Calculated properties

Within r2SCAN+rVV10, Rb3Sb2OCl10 [I4/mmm] is found to have a reflectance (450 nm) of 9 %, a reflectance (550 nm) of 9 %, a reflectance (633 nm) of 7 % and a reflectance (650 nm) of 7 %.
Within r2SCAN+rVV10, CaLa2ZrAs4 [P2/m] is found to have a reflectance (450 nm) of 36 %, a reflectance (550 nm) of 36 %, a reflectance (633 nm) of 39 % and a reflectance (650 nm) of 39 %.
RuAgZn [P4/nmm] was studied in DFT-r2SCAN, where its reflectance (450 nm) equals 62 %, its reflectance (550 nm) equals 61 %, its reflectance (633 nm) equals 69 % and its reflectance (650 nm) equals 70 %.
Within DFT-r2SCAN, MnCoRuAl [F-43m] is found to have a reflectance (450 nm) of 52 %, a reflectance (550 nm) of 52 %, a reflectance (633 nm) of 53 % and a reflectance (650 nm) of 52 %.
Zr4PN2 [Cmcm] was studied in DFT-r2SCAN, where its reflectance (450 nm) equals 51 %, its reflectance (550 nm) equals 56 %, its reflectance (633 nm) equals 55 % and its reflectance (650 nm) equals 56 %.
LaAu6In2 [Immm] was studied in DFT-r2SCAN, where its reflectance (450 nm) equals 61 %, its reflectance (550 nm) equals 65 %, its reflectance (633 nm) equals 66 % and its reflectance (650 nm) equals 66 %.
Within DFT-r2SCAN, Rh2GaAl [P4/mmm] is found to have a reflectance (450 nm) of 45 %, a reflectance (550 nm) of 42 %, a reflectance (633 nm) of 45 % and a reflectance (650 nm) of 45 %.
SrAg2Au [Cmcm] was studied in DFT-r2SCAN, where its reflectance (450 nm) equals 65 %, its reflectance (550 nm) equals 61 %, its reflectance (633 nm) equals 64 % and its reflectance (650 nm) equals 65 %.
Within DFT-r2SCAN, SrPdIn2 [Cmcm] is found to have a reflectance (450 nm) of 52 %, a reflectance (550 nm) of 52 %, a reflectance (633 nm) of 51 % and a reflectance (650 nm) of 52 %.
Sc4GaGeN2 [P-6m2] was studied in DFT-r2SCAN, where its reflectance (450 nm) equals 47 %, its reflectance (550 nm) equals 51 %, its reflectance (633 nm) equals 53 % and its reflectance (650 nm) equals 53 %.
MgPdIn [I4mm] was studied in DFT-r2SCAN, where its reflectance (450 nm) equals 57 %, its reflectance (550 nm) equals 55 %, its reflectance (633 nm) equals 60 % and its reflectance (650 nm) equals 61 %.
Within DFT-r2SCAN, Hf2MoIr [P4/mmm] is found to have a reflectance (450 nm) of 53 %, a reflectance (550 nm) of 49 %, a reflectance (633 nm) of 52 % and a reflectance (650 nm) of 52 %.
Within DFT-r2SCAN, Hf4SnC2P [P-6m2] is found to have a reflectance (450 nm) of 49 %, a reflectance (550 nm) of 53 %, a reflectance (633 nm) of 57 % and a reflectance (650 nm) of 58 %.
Pd6AuSb [P-6m2] was studied in DFT-r2SCAN, where its reflectance (450 nm) equals 54 %, its reflectance (550 nm) equals 58 %, its reflectance (633 nm) equals 60 % and its reflectance (650 nm) equals 61 %.
Within DFT-r2SCAN, ZrCo4Sn [F-43m] is found to have a reflectance (450 nm) of 55 %, a reflectance (550 nm) of 60 %, a reflectance (633 nm) of 64 % and a reflectance (650 nm) of 65 %.
Within DFT-r2SCAN, LuNi4Cd [F-43m] is found to have a reflectance (450 nm) of 46 %, a reflectance (550 nm) of 62 %, a reflectance (633 nm) of 67 % and a reflectance (650 nm) of 68 %.